DFT results

Compound, Case, Method, Remark, Result
"Si(100)-(2×1), with one H on each dimer atom", "band of the C-C stretch of CH bonded to two C and Hf (2 modes per cell) at the reacting site after the step Si-H* + HfCp(NMe2)3 → Si-Hf(C5H5)(NMe2)2* + HNMe2, 1.2 nm² cell", DFT (PBEsol), "not checked against measurements; the product may have lower forms; rough, from few k-points", IR band intensity per simulation cell (sum over both field directions parallel to the surface) 7.7 km/mol
low-cristobalite SiO2(101) (NH2 coverage: 4.9 nm⁻²), "band of the antisymmetric Si-C stretch of CH3 bonded to Si (mixed with the rock of CH3 bonded to Si; symmetric Si-N stretch of NH bonded to two Si; the higher in wavenumber of 2 such; one mode per cell) at the reacting site after the step N-H* + SiMe3(NMe2) → N-SiMe3* + HNMe2, cell area 1.6 nm²", DFT (PBEsol), not checked against measurements; one of several forms of this termination; the product may have lower forms, I_IR per cell (E ⊥ surface) 0.1 km/mol